Calculated properties

Within HSE06, Al2B2Fe2Pd (Cmmm, No. 65) is found to have a calculated band gap of 0.00 eV.